rock-salt AmP, (110) face, film thickness 8.0 Å
functional: PBEsol+D4
WF: 3.22 eV

Ni5GaSe2, neutral Se-on-Ga antisite in a sheet, 32-atom cell
functional: DFT-PBEsol
WF: 4.55 eV

HfTiS2Se2 (C2/m), sheet, 4 layers
functional: DFT (LDA)
remark: doubtful
WF: 5.78 eV

Ag2CaMg5 (Immm, #71), (010) face, film thickness 13.0 Å
functional: mBEEF
WF: 3.47 eV

GaSiZr4, slab cut parallel to the (101) plane, about 8 Å thick, orientation given in the ordered crystal's axes, with tin in place of the outermost gallium
functional: rev-vdW-DF2
WF: 3.73 eV

GeLaTa, slab cut parallel to the (100) plane, about 8 Å thick, orientation given in the ordered crystal's axes, with cerium in place of the outermost lanthanum
functional: hybrid DFT (HSE06)
remark: doubtful: this k-mesh is coarse for a metal
WF: 3.50 eV

scheelite-type AsNdO4, (001) face, film thickness 8.6 Å
functional: DFT-PBEsol
WF: 5.56 eV

NiPdSn2 (P-3m1, #164), (10-10) face, film thickness 3.5 Å
functional: BEEF-vdW
remark: doubtful
WF: 4.57 eV

BCCoZr (P4/nmm, #129), (100) face, film thickness 6.7 Å
functional: DFT (r2SCAN)
WF: 4.33 eV

CdEuPb (P6_3mc, #186), (11-20) face, film thickness 10.0 Å
functional: HSEsol
WF: 3.57 eV

Au3SbBi2, (100) film, about 14 Å thick ({11-20} on the underlying hexagonal axes), with As for the outermost Bi
functional: hybrid DFT (HSE06)
remark: doubtful: this k-mesh is coarse for a metal
WF: 4.93 eV

Pt4Si (P4/nmm, #129), (100) face, film thickness 5.9 Å
functional: BLYP
WF: 4.94 eV